SnAgAu₂ [P4/mmm, No. 123] by AM05 => N(E) within ~0.4 eV of EF 0.300 states/eV per atom
PbMgSSe(112̄0) slab [P6̄m2, No. 187], t_film = 4.0 Å by HISS (remark: doubtful: it includes the strain energy of another functional's geometry) => surface formation energy 0.2 J/m²
Sn₅Ge₃Si₄ [Pm, No. 6], Ga atom occupying a Si lattice site (next to 2 Ge and 2 Si), on 1 of 8 sublattice sites by HSE06 => N(E) within ~0.4 eV of EF 0.111 states/eV per atom
PdPt₂LaSi₂(101̄0) slab [P3̄m1, No. 164], t_film = 10.9 Å by PBEsol => surface formation energy 1.8 J/m²
stannite SnCdCu₂Se₄ [I4̄2m, No. 121], Mn atom occupying a Cu lattice site, x_Mn = 25% by r2SCAN (remark: doubtful: the moment doesn't fit the electron count, so bands are partly filled on this k-mesh) => net spin magnetization integrated over the cell 4.377 μB, maximum atom-resolved spin moment 4.352 μB
CuInSn [P42/mmc], (101) surface, 14.6 Å film by PBEsol => surface formation energy 0.7 J/m²
AgPt₄(001) slab [C2/m, No. 12], t_film = 12.0 Å by PET-OMAD-S (machine-learned potential) => surface formation energy 2.1 J/m²
NbBa₂N₃ [C2/c, No. 15] by PBEsol => heat of formation -1.1 eV/atom
Ir5Al [Cmmm], Ag substituting for Ir (site 1 of 3), 1 in 30 by LDA => N(E) within ~0.4 eV of EF 0.889 states/eV per atom
Sc₃GeS₂(001) slab [Immm, No. 71], t_film = 11.2 Å by r2SCAN => calculated energy band gap 0.0 eV
Cu₂YO₄ [C2/c, No. 15], Ni atom occupying a Cu lattice site, on 1 of 8 sublattice sites by PBEsol (remark: doubtful: it relaxed to a cell whose proportions differ from the given one's by over 8%) => energy of substitution -0.7 eV
Cu₂RhSc [P4/mmm, No. 123], Mn atom occupying a Rh lattice site, on 1 of 8 sublattice sites by PBEsol => energy of substitution 2.2 eV